Within PBE, the (001) surface of monoclinic TiVSi$_4$ (titanium vanadium silicide) (space group P2/c) (4.1 Å film) is found to have a surface energy σ of 2.10 J m⁻².

The (110) surface of KFe2S3 (space group Cmcm) (6.7 Å film) was studied in r2SCAN (remark: doubtful), where its surface energy σ equals 0.18 J m⁻².

Within SevenNet-l3i5 (machine-learned potential), the (010) orthorhombic intermetallic CoFe surface (space group Cmmm) (11.9 Å film) is found to have a surface energy σ of 2.66 J m⁻².

the (001) orthorhombic intermetallic CaBi$_2$ surface (space group Cmcm) (9.0 Å film) was studied in LDA (remark: doubtful: it includes the strain energy of another functional's geometry), where its surface energy σ equals 0.66 J m⁻².

the (110) tetragonal intermetallic RuNiAl$_2$ surface (space group P4/mmm) (10.5 Å film) was studied in PBE (remark: doubtful: it includes the strain energy of another functional's geometry), where its surface energy σ equals 1.92 J m⁻².

Within rev-vdW-DF2, the (001) surface of orthorhombic Ta$_2$NbSi$_6$ (tantalum niobium silicide) (space group C222) (19.7 Å film) (remark: doubtful: it includes the strain energy of another functional's geometry) is found to have a surface energy σ of 2.67 J m⁻².

the (10$\bar{1}$0) hexagonal intermetallic Ni$_3$Sn surface (space group P6$_3$/mmc) (9.1 Å film) was studied in LDA, where its surface energy σ equals 1.69 J m⁻².

Within PBE, the (110) surface of W2Mo (space group Cmme) (3.8 Å film) (remark: doubtful: it includes the strain energy of another functional's geometry) is found to have a surface energy σ of 3.23 J m⁻².

The (11$\bar{2}$0) surface of trigonal In$_2$GaAs$_3$ (indium gallium arsenide) (space group P3m1) (4.2 Å film) was studied in PBE+D3 (remark: doubtful: it includes the strain energy of another functional's geometry), where its surface energy σ equals 0.54 J m⁻².

Within EAM (force field), the (001) monoclinic intermetallic CuAu$_2$ surface (space group C2/c) (6.8 Å film) is found to have a surface energy σ of 1.28 J m⁻².

Within PET-MAD-S 1.6 (machine-learned potential), the (110) surface of ZrOs (space group Pm-3m) (9.3 Å film) is found to have a surface energy σ of 2.61 J m⁻².

the (11$\bar{2}$0) rhombohedral BAlAsSb surface (space group R3m) (3.9 Å film) was studied in MACE-MPA-0 (machine-learned potential), where its surface energy σ equals 0.52 J m⁻².

the (11$\bar{2}$0) rhombohedral ordered Cd$_{0.5}$Zn$_{0.5}$S$_{0.5}$Se$_{0.5}$ surface (space group R3m) (6.1 Å film) was studied in PBEsol, where its surface energy σ equals 0.44 J m⁻².

the (001) orthorhombic Zr$_2$N$_2$O surface (space group Pnma) (16.8 Å film) was studied in WC (remark: doubtful: it includes the strain energy of another functional's geometry), where its surface energy σ equals 2.26 J m⁻².

the (110) cubic GaAs surface (12.2 Å film) was studied in SevenNet-l3i5 (machine-learned potential), where its surface energy σ equals 0.54 J m⁻². In the lab, it shows a surface energy of 0.86 J/m² (zinc-blende, (110) face).

Within r2SCAN, the (110) tetragonal intermetallic CoCuAl$_2$ surface (space group P4/mmm) (12.2 Å film) (remark: doubtful: it includes the strain energy of another functional's geometry) is found to have a surface energy σ of 1.77 J m⁻².

The (001) surface of tetragonal chalcocite (Cu$_2$S) (5.2 Å film) was studied in PBEsol+D3(BJ) (remark: doubtful: it includes the strain energy of another functional's geometry), where its surface energy σ equals 1.10 J m⁻².

The (10-10) surface of WN (space group P63mc) (10.0 Å film) was studied in PBE (remark: doubtful: it includes the strain energy of another functional's geometry), where its surface energy σ equals 1.02 J m⁻².

the (111) fluorite-type TiH$_2$ surface (5.1 Å film) was studied in optB88-vdW, where its surface energy σ equals 1.47 J m⁻².

the (001) monoclinic intermetallic Ni$_3$Sn$_4$ surface (space group C2/m) (5.0 Å film) was studied in PBEsol, where its surface energy σ equals 1.02 J m⁻².

Within PBEsol, the (110) zinc-blende HfC surface (10.6 Å film) is found to have a surface energy σ of 2.14 J m⁻². When HfC (phase not stated) is measured, the mean surface energy is 2.13 J/m² (1723 K, multiphase equilibrium).

Within MS2, the (010) surface of orthorhombic TiPdSi$_2$ (titanium palladium silicide) (space group Pmc2$_1$) (9.5 Å film) (remark: doubtful: it includes the strain energy of another functional's geometry) is found to have a surface energy σ of 1.48 J m⁻².

the (11$\bar{2}$0) rhombohedral PbSiGe$_2$ surface (space group R3m) (4.2 Å film) was studied in PBEsol+D3(BJ) (remark: doubtful: it includes the strain energy of another functional's geometry), where its surface energy σ equals 0.81 J m⁻².

Within PBE, the (100) surface of monoclinic Cu$_3$In$_2$AlO$_6$ (copper indium aluminum oxide) (space group C2/m) (7.1 Å film) is found to have a surface energy σ of 1.59 J m⁻².